First-principles data

TlAuPuTe3 (Cmcm) was studied in HSE06 (remark: HSE06 closes the semilocal gap, though in our runs on magnetic salts it nearly always widened so narrow a gap, so its electrons may have settled in another state), where its theoretical energy band gap equals 0.00 eV.